Simulation summary

| Crystal | Case | Theory | Remark | Net Ni growth per cycle (100 °C) [atoms/nm²] | Net Ni growth per cycle (200 °C) [atoms/nm²] |
|---|---|---|---|---|---|
| thermal ALD of Ni on Ni(111) from Ni(CH2CHCH2)Cp, then O2 | doses: 10 Pa for 2 s then 100 Pa for 10 s, with 5 s purges | a mean-field microkinetic model on RPBE//rev-vdW-DF2 (worse than guessing on published processes) | this model missed its lab check; the growth of metal is probably false, as such processes give oxides; the model has no sink for the precursor's carbon, so any that stays limits growth; saturation is unsure, as dense layers rebuild the surface; no growth of Ni, with solid NiO favoured; that may be false, as this functional puts deposition too far uphill | 0.00 | 0.00 |